{"formula": "OH/H-terminated Si(100)-(2×1) (one of each per dimer, all OH on the same side of the dimer row)", "case": "band of the C-H stretch of CH2 bonded to C and N (the higher in wavenumber of 2 such; one mode per cell) at the reacting site after the step O-H* + Hf(NEtMe)4 → O-Hf(NEtMe)3* + HNEtMe, lateral cell size 1.2 nm²", "xc": "rev-vdW-DF2", "remark": "the product may have lower forms", "ω_harm [1/cm]": 2938}
{"formula": "β-Si3N4(0001) with 6.0 NH2 and 6.0 NH per nm²", "case": "band of the antisymmetric C-H stretch of CH3 bonded to C (6 modes per cell) at the reacting site after the step N-H* + Hf(NEtMe)4 → N-Hf(NEtMe)3* + HNEtMe, 1.5 nm² cell", "xc": "rev-vdW-DF2", "remark": "such values missed their lab check in r2SCAN+rVV10; the product may have lower forms", "intensity-weighted mean harmonic frequency [1/cm]": 3002}
{"formula": "hydroxylated (101) face of α-cristobalite SiO2 with 4.9 OH nm⁻² present as single silanols", "case": "band of the bend of OH bonded to Si (one mode per cell) at the reacting site after the step O-H* + RuCp2 → O-Ru(C5H5)* + CpH, lateral cell size 1.6 nm²", "xc": "rev-vdW-DF2", "remark": "such values missed their lab check in r2SCAN+rVV10; the product may have lower forms", "ω_harm [1/cm]": 1036}